DFT results

| Formula | Symmetry | System | Theory | Remark | Result |
|---|---|---|---|---|---|
| SmRbO₂ | #166 | vanadium-for-samarium substitution | HSE | further charges may be stable; 4f levels left out | (2+/+) charge transition level above the VBM 2.16 eV; (2+/+) charge transition level below the CBM 2.77 eV; (+/0) charge transition level above the VBM 2.75 eV; donor ionization energy (+/0) 2.18 eV; acceptor ionization energy (0/-) 3.63 eV; (0/-) charge transition level below the CBM 1.30 eV |
| cubic BAs | F-43m | As on B's site next to Si on B's site | HSE | - | (3+/2+) charge transition level above the VBM 0.42 eV; (3+/2+) charge transition level below the CBM 1.41 eV; (2+/+) charge transition level above the VBM 0.85 eV; (2+/+) charge transition level below the CBM 0.98 eV; (+/0) charge transition level above the VBM 1.43 eV; donor ionization energy (+/0) 0.40 eV |
| HZO | #7 | yttrium–titanium complex (Y_Hf–Ti_Hf), an ordered alloy | PBE0 | the host may rearrange around Ti_Hf–Y_Hf(+1) | (+/0) charge transition level above the VBM 0.98 eV |
| strontium molybdate | #14 | oxygen vacancy defect (Vac_O), site 4e at 0.12 0.65 0.61 | HSE | - | (2+/+) charge transition level above the VBM 3.89 eV; (2+/+) charge transition level below the CBM 1.85 eV; (+/0) charge transition level above the VBM 4.16 eV; donor ionization energy (+/0) 1.59 eV; acceptor ionization energy (0/-) 5.37 eV; (0/-) charge transition level below the CBM 0.37 eV |
| 4H-SiC | P63mc | Al on Si's site next to B on Si's site | r²SCAN | - | acceptor ionization energy (0/-) 0.19 eV; (-/2-) charge transition level above the VBM 0.70 eV |
| Cd₃O₂S | #9 | hydrogen interstitial (Hᵢ) | r2SCAN with HSE06 band edges | - | (+/0) charge transition level above the VBM 1.13 eV; donor ionization energy (+/0) 0.01 eV |
| PrLiO₂ | #14 | oxygen vacancy defect (Vac_O), site 4e at 0.07 0.63 0.8 | r2SCAN with HSE06 band edges | 4f levels left out | (2+/+) charge transition level above the VBM 2.84 eV; (2+/+) charge transition level below the CBM 2.12 eV; (+/0) charge transition level above the VBM 3.81 eV; donor ionization energy (+/0) 1.15 eV; acceptor ionization energy (0/-) 4.61 eV; (0/-) charge transition level below the CBM 0.34 eV |
| AcSF | #129 | hydrogen interstitial (Hᵢ) | r2SCAN with HSE06 band edges | - | (+/-) charge transition level above the VBM 2.61 eV; (+/-) charge transition level below the CBM 0.31 eV |
| CaAl2Si2-type Mg₂BaAs₂ | #164 | chromium-for-magnesium substitution (Cr_Mg) | r2SCAN+rVV10 with HSE06 band edges | - | (2+/+) charge transition level above the VBM 0.19 eV; (2+/+) charge transition level below the CBM 1.48 eV; (+/0) charge transition level above the VBM 0.56 eV; donor ionization energy (+/0) 1.11 eV; acceptor ionization energy (0/-) 1.04 eV; (0/-) charge transition level below the CBM 0.63 eV |
| Mg3BiN | Pm-3m | interstitial H | DD-RSH-CAM | - | (+/0) charge transition level above the VBM 1.12 eV; donor ionization energy (+/0) 0.00 eV |
| benitoite-type SnBaSi₃O₉ | - | chromium-for-tin substitution (Cr_Sn) | HSE | - | (+/0) charge transition level above the VBM 0.46 eV; donor ionization energy (+/0) 5.34 eV; acceptor ionization energy (0/-) 2.14 eV; (0/-) charge transition level below the CBM 3.65 eV |
| HgMgS₂ | #156 | lithium-for-mercury substitution (Li_Hg) | r2SCAN with HSE06 band edges | - | (+/-) charge transition level above the VBM 0.41 eV; (+/-) charge transition level below the CBM 1.31 eV |